Calculated properties

## Gd2S3-type scandium sesquioxide [Pnma]
SevenNet-0 (machine-learned potential) results
energy relative to the Pbca phase: 109.8 meV atom⁻¹

## monoclinic lanthanum orthotantalate
HSE06 results
remark: doubtful: it includes the strain energy of another functional's geometry
energy relative to the Pbca phase: -19.32 meV atom⁻¹